mono-H-terminated diamond(100)-(2×1) with one H per dimer atom, etch step (*C)2(*CH)CH + HCl(g) → (*C)(*CH)CHCl + *CH (HCl breaking the C-C back bond), 1.01 nm² slab model / r²SCAN+rVV10 / C-Cl distance at the transition state (a bond that the reaction forms): 2.34 Å / C-H distance at the transition state (a bond that the reaction forms): 1.09 Å / scissile Cl–H bond length in the transition structure: 2.35 angstrom / scissile C–C bond length in the transition-state geometry: 2.43 angstrom / lower limit for the imaginary reaction-coordinate frequency of the activated complex: 262 cm⁻¹
SiH3Cl* scission to SiH3* + Cl* on Si-terminated CoSi2 (111) precovered by 9.9 Cl nm⁻², lateral cell area: 1.12 nm² / harmonic transition-state theory on rev-vdW-DF2 (remark: this method missed its lab check on clean surfaces' barriers; the surface itself rearranges; the layer has a lower arrangement that the search missed; the saddle has no imaginary mode on a rigid slab; the layer rearranges into a higher form than its reference, and a lower one may exist; may include a further rebuilding of the surface; DFT didn't follow the whole path) / decadic logarithm of the forward rate coefficient in s⁻¹ at 200 °C: -28.4 / decadic logarithm of the forward rate coefficient in s⁻¹ at 300 °C: -21.8 / decadic logarithm of the forward rate coefficient in s⁻¹ at 400 °C: -17.1
amorphous mixed oxide of indium, gallium and zinc in the atomic proportions 1:4:1, O atom (neighbours Ga at 1.81 Å (which has 4 O), Ga at 1.88 Å (5 O), Zn at 2.07 Å (5 O)), quenched sample no. 5, free of defects, convolved with a 1 eV broadening function, energies calibrated on the observed peak of ZnO / r²SCAN with half a core hole (remark: such values missed their lab check; a learned potential made the glass) / O K-edge absorption threshold (taken at a cross-section of 0.25 Mb): 532.32 eV / O K-edge XAS centroid (528–548 eV): 539.30 eV / oxygen K-edge absorption peak energy (1st of 4 peaks): 534.6 eV / photon energy of O K-edge absorption peak 2 of 4: 537.8 eV / O K-edge XAS peak energy E_peak (3rd of 4): 541.8 eV / O K-edge XANES peak energy (peak 4 of 4): 545.2 eV
anatase TiO2 (space group I41/amd), Al on Ti's site, net spin 1 μB at charge 0 and 0 μB at charge -1 / HISS + one-dimensional multiphonon theory with HSE06 coupling (remark: the same atoms are lower as another defect; the carrier changes its orbital on the way; the host also self-traps holes; from an extrapolated curve; near or past the s-wave limit, so it only shows fast capture; such values missed their lab check badly, and real capture can be far faster) / σp (direct multiphonon, 300 K, q = -1): 5.7e-14 cm²
amorphous In-Ga oxide (In:Ga = 3:1), O atom (of a hydroxyl; neighbours In at 2.24 Å (which has 6 O), In at 2.28 Å (5 O), In at 2.33 Å (6 O); H at 1.004 Å; 1.0 Å from the defect) at interstitial H (charge +1; as a hydroxyl; nearest metals In at 2.6 Å, In at 2.6 Å, In at 2.6 Å, In at 2.8 Å and In at 3.2 Å) / LAK ΔSCF on r²SCAN geometries (remark: a learned potential made the glass; includes a lasting rearrangement of the glass; without the cell's charged background, about 0.2 eV higher per unit of positive charge) / O 1s core-level binding energy shift relative to the O average in the defect-free film: 1.07 eV
rock-salt magnesium oxide, F_O–B_Mg center, charge +1, spin 1/2, about Cs symmetry, nucleus: F with 5 Mg at 2.00 to 2.20 Å, part of the defect, 2.75 Å from the atom with the most spin / r²SCAN on HSE06 geometries (remark: in a test radical the isotropic part was over 25% off the all-electron value) / isotropic ¹⁹F hyperfine coupling constant: 380 MHz / ¹⁹F axial hyperfine parameter (A∥ − a_iso)/2: 30.1 MHz
OH-covered SiO2 (101) surface (α-cristobalite model) with 4.9 (Si-O)3Si-OH groups per nm², etch step (*O)3Si(OH) + HF(g) + NH3(g) → (*O)2SiF(OH) + *OH + NH3(g) (HF breaking the Si-O back bond, with NH3 as the proton's relay), A = 1.63 nm² per surface cell / ωB97M-V//r²SCAN+rVV10 (remark: not checked against measurements; a proton is already shared or passed in the adsorbed state; other bonds change too) / ΔEco-ads of the two molecules prior to reaction (negative means binding): -1.58 eV
SiCl3I adsorbed on Si/Ti-terminated Ti5Si3(0001) / optB88-vdW//rev-vdW-DF2 (remark: the same calculation in rev-vdW-DF2 missed its lab check on binding energies; the program warned about an electronic state) / Gibbs adsorption energy within the harmonic approximation at 200 °C and 10 Pa: -1.30 eV / Gibbs adsorption energy within the harmonic approximation at 300 °C and 10 Pa: -1.04 eV / Gibbs adsorption energy within the harmonic approximation at 400 °C and 10 Pa: -0.79 eV
gas-phase oxygen transfer Pt(acac)2 + N2O → PtO(acac)2 + N2, acac: acetylacetonate / ωB97X-D3(BJ) / length of the new platinum–oxygen bond in the first reaction product: 1.75 angstrom / Mayer bond order of the new Pt-O bond in the first product: 1.73 / Hirshfeld charge of Pt in the first product: 0.63 e
otherwise bare Ge(001)-(2×1), reaction B(C2H5)2* → BC2H5* + H* + C2H4(g) (β-hydride elimination; the group's β H atom goes to a surface Ge atom that is three or more bonds from its site) at the two atoms of one dimer (Ge-B(C2H5)2 and Ge-H), lateral cell area of 2.56 nm² / r²SCAN+rVV10 (remark: its electronic state is in doubt; the saddle covers only part of the step) / ΔE_ZPE of activation: -0.20 eV
wurtzite gallium nitride, Mn_Ga–F_N center, charge +1, spin 5/2, about Cs symmetry, nucleus: Mn with 3 N at 2.02 to 2.03 Å and 1 F at 2.29 Å, part of the defect and with the most spin / r²SCAN on HSE06 geometries (remark: transition-metal guests' couplings missed their lab check; the orbital term is left out, and may be large) / isotropic ⁵⁵Mn HFC a_iso: -20.8 MHz / dipolar part T of the ⁵⁵Mn hyperfine interaction (A∥ = a_iso + 2T): -4.70 MHz
non-crystalline In-Zn oxide of metal composition In:Zn = 1:2, O atom (bonded to 1 In and 3 Zn; 3.77 Å from the defect) at an O vacancy (charge 0; the missing O was bonded to 2 In and 2 Zn; nearest metals In at 1.8 Å, Zn at 1.8 Å, Zn at 2.5 Å, In at 2.7 Å and Zn at 3.1 Å) / r2SCAN (remark: such values missed their lab check; a learned potential made the glass) / nuclear quadrupole coupling constant C_Q of ¹⁷O: -0.99 MHz / asymmetry ηQ of the quadrupole coupling tensor: 0.35
amorphous Al2O3 on an amorphous InGaZnO4 substrate, In atom (bonded to 5 O at 2.11 to 2.41 Å and 1 Cl at 2.58 Å; bonded to the added Cl; 0.4 Å into the amorphous Al2O3 from the interface) at an O vacancy with added Cl (charge +1; 2.1 Å into the amorphous Al2O3 from the interface) in a stack / PBEsol ΔSCF on HSE06 geometries (remark: atoms' shifts narrowly missed their lab check; one small model of the interface; includes a wider rearrangement of the stack) / In 3d core-level shift relative to the same atom in the defect-free structure: 0.64 eV / In 3d core-level shift in the initial-state approximation, with respect to the same atom in the absence of the defect: 0.78 eV / final-state component of the In 3d CLS vs. the same atom in the defect-free cell: -0.14 eV
α-Al2O3 (space group R-3c), C on Al's site next to Y on Al's site, charge 0, spin 1/2, about C1 symmetry, nucleus: O with 4 Al at 1.84 to 1.97 Å, 2.54 Å from the atom with the most spin / HSE06 / ¹⁷O Fermi contact term: -6.31 MHz / A_dip(¹⁷O) (A∥ = A_iso + 2A_dip): -2.83 MHz / nuclear quadrupole coupling constant of ¹⁷O: 2.82 MHz / asymmetry of the EFG tensor: 0.47 / N↑ − N↓ in the atom's Voronoi cell: 0.018 electrons / atomic s spin population ρs (PAW sphere): 0.001 electrons
zircon-type hafnium silicate, Fe_Hf, charge 0, spin 3, about C1 symmetry, nucleus: Hf with 8 O at 2.07 to 2.29 Å, 3.83 Å from the atom with the most spin / PBEsol on HSE06 geometries (remark: the ground state is unsure; not a gapped ground state in this method) / N↑ − N↓ in the atom's Voronoi cell: -0.006 electrons
thermal atomic layer deposition of Cu on Cu(111) with Cu(P(CH3)3)(C5H5) as precursor and CH3CH(CH3)OH as co-reactant, doses: 10 Pa for 2 s then 100 Pa for 10 s, with 5 s purges / a mean-field microkinetic model on RPBE//rev-vdW-DF2 (worse than guessing on published processes) (remark: this model missed its lab check; the precursor already loosens a ligand as it lands; the model has no sink for the precursor's carbon, so any that stays limits growth; no growth of Cu; that may be false, as this functional puts deposition too far uphill) / net Cu growth per cycle at 100 °C: 0.00 atoms/nm² / net Cu growth per cycle at 200 °C: 0.00 atoms/nm² / net Cu growth per cycle at 300 °C: 0.00 atoms/nm² / net Cu growth per cycle at 400 °C: 0.00 atoms/nm²
amorphous InGaZnO4 with 6.9 OH per nm², reaction OH* + EtSH → SEt* + H2O (surface group's replacement), 1.16 nm² cell / transition-state theory on rev-vdW-DF2//r²SCAN+rVV10 (remark: not checked against measurements; one patch of a glass that a learned potential made) / log10 of the first-order rate constant in s⁻¹ for barrier crossing from the adsorbed state at 400 °C: 10.8
hydrogen atom on iridium (111) at a Me-amd precoverage of 2.5 per nm², 1.61 nm² cell, Me-amd: N,N'-dimethylacetamidinate / r²SCAN+rVV10//rev-vdW-DF2 (remark: the same calculation in rev-vdW-DF2 missed its lab check on clean surfaces; the clean surface's cell may differ in width) / coverage-induced change in adsorption energy from the clean surface (positive if weaker): 0.01 eV
gaseous Hhfac, name: hexafluoroacetylacetone (enol) / binary-encounter-Bethe (BEB) theory on G0W0 levels//ωB97X-D3(BJ) (remark: this method missed its lab check) / maximum total electron ionization cross section σ_max: 18.0 Å²
aqueous reaction in which the HO2⁻ anion oxidizes the germanium–silicon bond of the SiGe model cluster GeH2F-SiH3, reactants plus 3 explicit H2O, etchant conc. 1 M, multistep oxidative route / r²SCAN-D4/SMD//B3LYP-D4 (remark: this method missed its lab check; the vibrations don't confirm a saddle) / Gibbs energy of the second transition state relative to the separated reactants (Si-O forms and Ge-O breaks, 25 °C): 18.9 kJ/mol
cubic trinickel silicide (Ni3Si) (space group Pm-3m, #221), Pd_Ni, rich limits from the elemental reference phases or the onset of spontaneous vacancy formation, neglecting secondary compound phases / r2SCAN (remark: not checked against measurements) / solution energy of Pd under Ni-rich conditions, relative to bulk Pd: 0.49 eV / solution energy of Pd under Si-rich conditions, relative to bulk Pd: -0.09 eV
*CH2C(C)O → *CHC(C)O + *H on the Al/Ru-terminated RuAl(110) facet / RPBE//rev-vdW-DF2 / forward activation barrier from the adsorbed reactant: 1.43 eV
NiSi(010) (Pnma, b < a and b < c) with 7.1 S atoms per nm² adsorbed on the clean surface, A = 1.13 nm² per surface cell / r²SCAN+rVV10 (remark: a rebuilt layer, which a real surface needn't reach; from a provisional projection; the starting surface has a lower form) / ⟨ICOHP⟩_S–Ni for added S bonded to 1 Ni and 2 Si: -1.88 eV / ⟨ICOBI⟩_S–Ni bond order for added S with 1 Ni and 2 Si neighbours: 0.31 / ⟨ICOHP⟩_S–Si for added S bonded to 1 Ni and 2 Si: -5.08 eV / mean Si–S bond order ICOBI for added S bonded to 1 Ni and 2 Si: 0.72
ALD surface step RhF6* + Si* → RhF5* + SiF* on Rh(111) with 9.9 nm⁻² of preadsorbed Si, lateral cell area: 1.01 nm² / RPBE//rev-vdW-DF2 (remark: the surface itself rearranges; only an estimate, as no saddle converged) / change in transition-state energy from the clean surface, with both energies relative to the gas: -2.37 eV